According to LDA, TiCoBi (space group F-43m) has a hole effective mass (harmonic mean over directions) of 0.673 m0, a shear modulus (VRH average) of 59.31 GPa, a Hill-averaged Young's modulus of 157.0 GPa, a stiffness matrix element C11 of 263.0 GPa and a stiffness matrix element C12 of 90.36 GPa. At the PBEsol level, AlBAs2 (space group R3m) shows a hole effective mass (harmonic mean over directions) of 0.219 m0, a shear modulus (VRH average) of 59.87 GPa, a Hill-averaged Young's modulus of 147.2 GPa, a stiffness matrix element C11 of 166.6 GPa and a stiffness matrix element C12 of 42.56 GPa. According to PBEsol+D3(BJ), T2-MgAl2C2 (space group P-3m1) (+2% strain along [11-20], no Poisson relaxation) (remark: doubtful) has a hole effective mass (harmonic mean over directions) of 0.629 m0. According to PBEsol, CdMgS2 (space group P3m1) has a hole effective mass (harmonic mean over directions) of 0.504 m0, a shear modulus (VRH average) of 17.01 GPa, a Hill-averaged Young's modulus of 46.63 GPa, a stiffness matrix element C11 of 84.91 GPa and a stiffness matrix element C12 of 52.06 GPa. At the PBEsol level, YScGaN3 (space group P3m1) ((0001) biaxial strain, ε = -1.5%) shows a hole effective mass (harmonic mean over directions) of 0.596 m0, a shear modulus (VRH average) of 95.29 GPa, a Hill-averaged Young's modulus of 249.1 GPa, a stiffness matrix element C11 of 382.9 GPa and a stiffness matrix element C12 of 157.3 GPa. According to r²SCAN, ordered Ga0.5Al0.5N (space group P3m1) (biaxially strained by +2% in the (11-20) plane, cell otherwise fixed) has a hole effective mass (harmonic mean over directions) of 0.587 m0, a strain energy of 12.59 meV atom⁻¹ and a direction-averaged in-plane stress σip (positive for tension) of 9.190 GPa. At the PBEsol level, GaBNP (space group P3m1) shows a hole effective mass (harmonic mean over directions) of 0.393 m0, a shear modulus (VRH average) of 119.2 GPa, a Hill-averaged Young's modulus of 288.9 GPa, a stiffness matrix element C11 of 352.2 GPa and a stiffness matrix element C12 of 79.93 GPa. At the r²SCAN level, Rb2NaRhF6 (space group Fm-3m) (remark: doubtful) shows a hole effective mass (harmonic mean over directions) of 7.161 m0. At the rSCAN level, MgZnO2 (space group R-3m) shows a hole effective mass (harmonic mean over directions) of 1.099 m0. According to LDA, zinc-blende beryllium selenide (space group F-43m) has a hole effective mass (harmonic mean over directions) of 0.347 m0, a shear modulus (VRH average) of 56.52 GPa, a Hill-averaged Young's modulus of 138.5 GPa, a stiffness matrix element C11 of 138.2 GPa and a stiffness matrix element C12 of 57.00 GPa. At the PBEsol level, ceria (cerium(IV) oxide) (space group Fm-3m) (at a pressure of 2.5 GPa) shows a hole effective mass (harmonic mean over directions) of 1.327 m0. According to PBEsol, B2NP (space group P3m1) (remark: doubtful: the gap is so narrow that the bands may be inverted) has a hole effective mass (harmonic mean over directions) of 0.316 m0.